| Compound | Space group | Case | Functional | Remark | Result |
|---|---|---|---|---|---|
| slab model of the orthorhombic Pca21 Hf0.5Zr0.5O2 (100) surface (free-standing, 2 cation layers) | - | polar axis c, Hf and Zr in alternate planes, with 2 × (O replaced by 2 F) on each face per 26 Å² cell | r²SCAN+rVV10 | not checked against measurements | cation layer 1–2 spacing change vs. bulk (layer 1 at the positive polar face) 1.7 % |
| a-TiO2 (4.1 OH/nm²) | - | reaction [C4H9S]* + Hf(NMe2)4 → NMe2* + [C4H9S]Hf(NMe2)3 (Hf(NMe2)4 = tetrakis(dimethylamido)hafnium) at a full inhibitor layer of butanethiol (bound by BuSH + OH* → C4H9S* + H2O; 2.7 per nm²), less one molecule per cell,, 1.46 nm² cell | optB88-vdW//r²SCAN+rVV10 | not checked against measurements; one patch of a glass that a learned potential made | ΔE, separated reactants → separated products 0.06 eV |
| gas-phase dissociative electron attachment e⁻ + Hf(CH2tBu)Cl3 → HfCl3 + CH2tBu⁻ | - | - | ωB97M-V//ωB97X-D3(BJ) | not checked against measurements | Eth (thermochemical, 0 K) 3.19 eV |
| Si2H6 adsorbed on hydroxylated wurtzite ZnO(10-10), with 3.0 terminal OH, 3.0 bridging OH and 3.0 H2O per nm² | - | coverage 0.75 per nm², intact | HSE06-D3//r²SCAN+rVV10 | not checked against measurements | ΔE_ads (negative means binding) -0.51 eV |
| Cl-terminated Si(100)-(2×1) (one Cl per dimer atom) | - | etch step Cl2(g) → Cl (on the site's neighbour Si) + Cl (on the site's own Si), with the surface's Si-Si parted (the first reaction of Cl2 near the Si-O back bond of (*O)(*Si)(*SiCl)SiCl; O inserted in one of its back bonds), 1.18 nm² cell | RPBE//r²SCAN+rVV10 | r2SCAN+rVV10 missed its lab check on barriers; another bond may react more easily | Ea (from the adsorbed state) 1.05 eV; ΔE‡ measured from the separated reactants 1.18 eV; Ea (reverse) 1.96 eV; Ea,overall (largest value of later-state energy minus earlier-state energy) 1.18 eV |
| Al | Fm-3m | r2SCAN structure | HSE06 | - | ⟨vF⟩ 17.9 ×10⁵ m/s |
| amorphous 1:3:2 indium-gallium-zinc oxide | - | O atom (bonded to 2 Ga and 1 Zn; 2.58 Å from the defect) at an O vacancy holding two H (charge 0; as two H on metals; the missing O was bonded to 2 In, 1 Ga and 1 Zn; nearest metals In at 1.6 Å, Ga at 1.8 Å, Zn at 2.7 Å, In at 3.3 Å and Ga at 3.8 Å) | LAK on r²SCAN geometries | such values missed their lab check; a learned potential made the glass; the structure isn't a minimum in HSE06; includes a lasting rearrangement of the glass | ¹⁷O quadrupolar coupling constant C_Q 4.53 MHz |
| one Ni atom on defect-free freestanding single-layer 1T-TiS2 | - | - | r²SCAN+rVV10 | this method missed its lab check | binding energy at the most stable site, relative to the free atom (positive = bound) 4.63 eV; transition-state energy for penetration relative to the free atom -2.49 eV; lowest-energy-site energy with respect to bulk nickel 0.22 eV; E_f of the penetration transition state (μ_Ni = bulk Ni) 2.36 eV |
| PdP2 | C2/c | - | RPBE//rev-vdW-DF2 | not checked against measurements; counts from a falsely ferromagnetic state of an element | harmonic formation enthalpy at 298 K relative to solid Pd and black P -0.451 eV per atom |
| bare TiN (100) substrate | - | Cl atom (bonded to Ti of the surface; one of 2 alike) of the adsorbed product of the step MoO2Cl* → MoO2* + Cl* (earlier: MoO2Cl2 dissociates at its bond to Cl), coverage 0.86 per nm² | r²SCAN on r²SCAN+rVV10 geometries | the product may have lower forms | ground-state Bader charge of Cl -0.65 e; Bader charge of Cl with the core hole (hole charge included) 0.00 e; number of electrons gained by the adsorbate on core-hole formation from Bader analysis, which overestimates the charge transfer 0.47; range of initial-state Cl 2p3/2 core-level shifts among like atoms (max − min) 0.05 eV |
| a-Al2O3 (7.2 OH/nm²) | - | MoO2Cl2 adsorbed on a full inhibitor layer of butylphosphonic acid (bound by BuPO3H2 + OH* → PC4H10O3* + H2O; 5.4 per nm²), 1.11 nm² cell, gas at 10 Pa | transition-state theory on ωB97M-V//r²SCAN+rVV10 | not checked against measurements; one patch of a glass that a learned potential made; the reference layer relaxed to a lower form; the slab has a lower form; with estimated vibrations | log10 of the equilibrium site occupancy (fraction of sites) by the intact molecule at 400 °C, neglecting reactions -9.5 |
| isolated Be⁰–Mn⁰ atom pair | - | lowest electronic state found, spin-unrestricted | scalar-relativistic r²SCAN | - | excess of α over β electrons at an interatomic distance of 0.1 Å 1; excess of α over β electrons at an interatomic distance of 0.125 Å 1; excess of α over β electrons at an interatomic distance of 0.15 Å 1; excess of α over β electrons at an interatomic distance of 0.2 Å 1; excess of α over β electrons at an interatomic distance of 0.25 Å 1; excess of α over β electrons at an interatomic distance of 0.3 Å 1 |
| Ru(0001) with 4.0 F per nm² on its terrace | - | etch step *RuO + *F → RuOF(g) (the Ru is an adatom, and takes F from the terrace), 1.01 nm² cell | RPBE//r²SCAN+rVV10 | not checked against measurements; its electronic state is in doubt; the open-shell product is less sure | energy of reaction with the products at infinite separation 3.17 eV |
| gas-phase electron-impact dissociative ionization e + GeI2 → GeI⁺ + I + 2e | - | - | PBE0-D3(BJ)//ωB97X-D3(BJ) | not checked against measurements | Eth (thermochemical, 0 K) 9.99 eV |
| (101)-oriented alpha-cristobalite SiO2 with 4.9 Q3 Si-OH surface sites per nm² | - | band of the Si-O stretch of OH bonded to Si (mixed with the bend of OH bonded to Si; motion of the slab's own bonds; 3 modes per cell) at the reacting site before the step Hf-O-H* + ZrCl4 → Hf-O-ZrCl3* + HCl (earlier: HfCl4 binds at O-H and loses Cl as HCl, then H2O replaces the grafted group's Cl with OH, releasing HCl (three times)), 1.6 nm² cell | r²SCAN+rVV10 | not checked against measurements | IIR per cell (E ⊥ surface) 310 km/mol |
| InGaZnO4 | P2/m | gallium on the zinc site neighboring a nitrogen dopant on an oxygen site (Ga_Zn–N_O), Ga and Zn ordered in rows, charge +1, spin 1/2, on the O site with 2 Ga and 2 Zn at a mean 2.03 Å, about Cs symmetry, nucleus: O with 1 Ga at 1.91 Å and 3 In at 2.20 to 2.21 Å, 2.8 Å from the atom with the most spin | HSE06 | - | ¹⁷O A_iso -6.99 MHz; ¹⁷O axial hyperfine parameter b with A∥ = a + 2b -5.03 MHz; quadrupolar coupling constant χ of oxygen-17 -1.37 MHz; quadrupolar asymmetry parameter ηQ 0.02; Voronoi spin population of the atom 0.027 electrons; integrated s spin density inside the atomic PAW sphere 0.001 electrons |
| β-Si3N4(0001) with 6.0 OH/nm² and 6.0 NH/nm² | - | reaction O-H* + Ru(dmbd)(CO)3 → O-Ru(CO)3(dmbd·H)* (Ru(dmbd)(CO)3 = tricarbonyl(2,3-dimethylbutadiene)ruthenium), 1.50 nm² cell, gas at 10 Pa | transition-state theory on HSE06-D3(BJ)//r²SCAN+rVV10 | r2SCAN+rVV10 missed its lab check on sticking probabilities; the saddle may be that of another motion; the slab has a lower form | Arrhenius Ea of the reaction from the adsorbed state at 250 °C 1.26 eV; base-10 logarithm of the unimolecular rate constant from the adsorbed state in s⁻¹ at 250 °C 0.4; log10 of the reverse rate constant in s⁻¹ at 250 °C 4.3; log10 of the forward rate per site in s⁻¹ at 250 °C, ignoring the reverse reaction -8.3 |
| CH3C(CH)CH2 adsorbed on Al-terminated RuAl(100) | - | - | rev-vdW-DF2 | - | net Bader charge of the adsorbate -1.61 e; adsorption-induced work function change at a coverage of one adsorbate per 1.07 nm² 0.14 eV; wavenumber of the stiffest harmonic adsorbate mode 3010 cm^-1 |
| aluminum and niobium co-doped HfO2, monoclinic P21/c polymorph, 6.25% and 6.25% of cation sites respectively | - | clamped to the polar phase's (001) plane at 0% biaxial strain, in its own lowest orientation, one quasi-random Hf28Al2Nb2O64 cell | LDA | not checked against measurements | shortest edge length of the pseudo-cubic unit cell 4.941 angstrom; intermediate-length cell edge in the pseudocubic setting 5.179 angstrom; max(apc, bpc, cpc) 5.182 angstrom |
| gas-phase reaction MnCl → Mn + Cl | - | - | a collision-limit estimate on PBE0-D3(BJ) | not checked against measurements | log10 of an upper bound on the high-pressure rate constant in s⁻¹ at 200 °C -26.2; log10 of an upper bound on the high-pressure rate constant in s⁻¹ at 300 °C -19.2; log10 of an upper bound on the high-pressure rate constant in s⁻¹ at 400 °C -14.2 |
| GaAs | - | Si_i diffusion, path: the lowest for long-range travel, charge +2 | HSE06 | the same calculation in r2SCAN missed its lab check | minimum eigenvalue of ΔPij = Pij(saddle) − ⟨Pij(ground state)⟩, averaged over orientations, P being the elastic dipole tensor (positive for expansion) -8.0 eV; intermediate principal value of the saddle-point elastic dipole tensor relative to the orientation-averaged ground state (positive = expansive) -1.3 eV; maximum eigenvalue of the elastic dipole difference P_saddle − ⟨Pgs⟩, with ⟨ ⟩ the average over orientations (positive = expansive) 14.3 eV |
| monoclinic HfO2 | - | carbon dopant on an oxygen site neighboring a titanium dopant on a hafnium site (C_O–Ti_Hf), in its lowest form at each charge | r2SCAN | not checked against measurements | relaxation volume (charge state +2, electron reservoir at the VBM) -2.8 Å3; relaxation volume in charge state +2 with the Fermi level at the conduction band minimum -1.1 Å3; slope of defect formation energy vs. (001) biaxial tensile strain, charge state +2, Fermi level at VBM 48 meV/%; dE^f/dε under [100] uniaxial tension, charge state +2, EF = EV 6 meV/% |
| slab model of the orthorhombic Pca21 ZrO2 (111) surface (free-standing, 3 cation layers) | - | polar axis c, 1×2 cell, with 1 × (O²⁻ added on the positive face and O²⁻ taken off on the negative face) per 92 Å² cell | r²SCAN+rVV10 | not checked against measurements | average Bader charge on the cations of cation plane 1, counting from the surface with positive polarization charge 2.64 e; average Bader charge on the cations of cation plane 2, counting from the surface with positive polarization charge 2.67 e; average Bader charge on the cations of cation plane 3, counting from the surface with positive polarization charge 2.64 e |
| tetragonal BaTiO3 | - | ruthenium dopant on a barium site (Ru_Ba) | G₀W₀@r²SCAN + r²SCAN relaxation energies | the perfect host is probably unstable at 0 K; less sure for a partly filled d or f shell; the host's gap is unsure; not converged with the cell's size; not checked against measurements | (+1/0) charge transition level above the VBM 2.25 eV |
| amorphous In-Zn oxide (In:Zn = 1:1) | - | Zn atom (neighbours O at 1.93, 1.95 and 2.06 Å; H at 1.71 Å; nearest metal Zn at 2.97 Å; 1.71 Å from the defect) at an O vacancy holding one H (charge -1; as H on metal; the missing O was bonded to 1 In and 3 Zn; nearest metals Zn at 1.8 Å, Zn at 2.1 Å, In at 2.2 Å, Zn at 2.4 Å and Zn at 3.3 Å) | r²SCAN ΔSCF | not checked against measurements; a learned potential made the glass; it may ionize in a larger cell; metals trap two of the electrons, and in HSE06 such forms are almost never as stable as charge +1; without the cell's charged background, about 0.2 eV higher per unit of positive charge | Zn 2p BE shift vs. mean Zn BE of the defect-free film 0.33 eV |
| W | Im-3m | under a constant hydrostatic pressure of 4 GPa, in tension along [100], other stresses relaxed, stress and strain counted from the hydrostatic state | r2SCAN | - | volume strain εV in tension at ε = 1% 0.5 %; volume strain εV in tension at ε = 2.5% 1.1 %; volume strain εV in tension at ε = 5% 2.2 %; volume strain εV in tension at ε = 7.5% 3.2 %; volume strain εV in tension at ε = 10% 4.0 %; volume strain εV in tension at ε = 12.5% 4.6 % |
| gas-phase dissociation SiMe3Br → SiMe2Br + CH3 | - | - | PBE0-D3(BJ)//ωB97X-D3(BJ) | not checked against measurements | bond dissociation energy D_0 3.77 eV |
| removal of one fluorine atom from an isolated NbOF2 molecule to leave NbOF | - | - | PBE0-D3(BJ)//ωB97X-D3(BJ) | not checked against measurements | bond dissociation energy D_0 6.22 eV |
| amorphous 2:1:2 indium-gallium-zinc oxide | - | Ga atom (neighbours O at 1.84, 1.91, 2.07 and 2.15 Å; H at 1.68 Å; nearest metal Zn at 2.94 Å; 1.68 Å from the defect) at an O vacancy holding one H (charge -1; as H on metal; the missing O was bonded to 1 In, 1 Ga and 1 Zn; nearest metals Ga at 1.9 Å, Zn at 1.9 Å, In at 2.2 Å, In at 3.5 Å and Ga at 3.5 Å) | HSE06 ΔSCF on r²SCAN geometries | not checked against measurements; a learned potential made the glass; it may ionize in a larger cell; metals trap two of the electrons, and in HSE06 such forms are almost never as stable as charge +1; without the cell's charged background, about 0.2 eV higher per unit of positive charge | Ga 2p BE shift vs. mean Ga BE of the defect-free film 0.25 eV |
| the reaction CNH* → CN* + H* on Si-terminated C54-TiSi2(111) | - | - | r²SCAN+rVV10//rev-vdW-DF2 | not checked against measurements; the surface itself rearranges | reaction energy relative to isolated adsorbed species, without coadsorbate interactions 0.06 eV |
| F on O's site in amorphous In-Ga-Zn oxide (In:Ga:Zn = 1:4:1) | - | - | HSE06 (relaxed in HSE06) | a learned potential made the glass; not checked against measurements; some of its traps are shallow in r2SCAN, and may ionise in a larger cell | transition energy E(+1/-1), standard deviation over sites 0.22 eV |
| splitting of chemisorbed MoOBr3 into adsorbed MoOBr2 and a bromine adatom on Si-terminated MoSi2(112) with the tetragonal structure | - | - | r²SCAN+rVV10//rev-vdW-DF2 | the same calculation in rev-vdW-DF2 missed its lab check | activation energy from the adsorbed reactant 0.34 eV |